Calculated properties

When gaseous NiH2 is calculated with ωB97M-V//ωB97X-D3(BJ) (remark: a ground state's spin is unsure), the singlet–triplet splitting E(S) − E(T) is 4.8 kJ/mol.